compound & symmetry & case & theory & calculated band gap [eV] \\
\hline
Rb2PdPtO4 & Amm2 & under biaxial strain of -1.2% in the (100) plane & PBEsol+DMFT & 0.00 \\